At the LDA level, SnSi$_{5}$C$_{6}$ (No. 156) (uniaxial strain ε = +3% along [11$\bar{2}$0]) shows an electron effective mass of 0.39 mₑ.